Compound, Space group, System, Functional, Remark, Result
MoNb6In, Pm-3, -, GGA-PBEsol, -, cell volume per atom 17.6 Å³ per atom
trigonal vanadium tantalum niobium carbide VTa3Nb2C6, P3m1, -, r2SCAN meta-GGA, -, ρ_calc 10.90 g/cm^3; mean nearest-neighbour (NN) spacing 2.201 Å; lattice parameter a 3.134 Å; unit-cell edge length c 15.26 Å; avg. NN distance at the V site (6 neighbors) 2.149 Å
Pb3SnO6, R-3, at 3 GPa, WC, -, theoretical direct band gap 1.622 eV
GaMoO4F, P4/nmm, at 8 GPa, r2SCAN meta-GGA, without LO-TO splitting, highest optical phonon frequency at Γ 1035 1/cm